1. amorphous Mg44Al30B26 oxide: r2SCAN meta-GGA (remark: a learned potential made the glass) static dielectric constant ε_0 7.91
2. amorphous 65.5HfO₂-21.2Sc₂O₃-13.3SrO (mol%): r2SCAN meta-GGA (remark: a learned potential made the glass) static dielectric constant ε_0 19.2
3. amorphous In52Al25Zr13W10 oxide: r2SCAN+rVV10 (remark: a learned potential made the glass) density 5.823 g/cm3, modulus of elasticity 104 GPa, average cation coordination number 5.30, mean bond length 2.038 Å, energy of formation from the elements -2.43 eV atom⁻¹
4. a-Si₀.₇₅Y₀.₁₇Ca₀.₀₈O₀.₃₃₄N₁.₀₀₁: r2SCAN meta-GGA (remark: a learned potential made the glass) static dielectric constant ε_0 10.3
5. amorphous 69ZrO₂-26SiO₂-5HfO₂ (mol%): r2SCAN meta-GGA (remark: a learned potential made the glass) static dielectric constant ε_0 16.2
6. amorphous 58.7Al₂O₃-22.2HfO₂-19SrO (mol%): r2SCAN with HSE06's shift (remark: a learned potential made the glass) calculated Tauc band gap 5.73 eV, index of refraction (n) for 633 nm light 1.726
7. amorphous 81SiO₂-19ZnO (mol%): r2SCAN with HSE06's shift (remark: a learned potential made the glass) calculated Tauc band gap 5.49 eV, index of refraction (n) for 633 nm light 1.501
8. amorphous Si73C20H7 at 2.239 g/cm³: r2SCAN+rVV10 (remark: a learned potential made the glass) modulus of elasticity 118 GPa, mean bond length 2.189 Å, energy of formation from the elements 0.273 eV atom⁻¹, pressure (p) -4.4 GPa
9. amorphous 69.1HfO₂-27.8SiO₂-3.1Al₂O₃ (mol%): r2SCAN meta-GGA (remark: a learned potential made the glass) static dielectric constant ε_0 14.2
10. amorphous 88.7Ta₂O₅-11.3SiO₂ (mol%): r2SCAN+rVV10 (remark: a learned potential made the glass) density 7.100 g/cm3, modulus of elasticity 87.6 GPa, average cation coordination number 5.48, mean bond length 1.936 Å, energy of formation from the elements -3.01 eV atom⁻¹
11. amorphous 61.3SnO₂-22.7Al₂O₃-16ZnO (mol%): r2SCAN with HSE06's shift (remark: a learned potential made the glass) index of refraction (n) for 633 nm light 1.935
12. amorphous Al62Hf24Mg14 oxide: r2SCAN+rVV10 (remark: a learned potential made the glass) density 5.061 g/cm3, modulus of elasticity 145 GPa, average cation coordination number 5.07, mean bond length 1.933 Å, energy of formation from the elements -3.32 eV atom⁻¹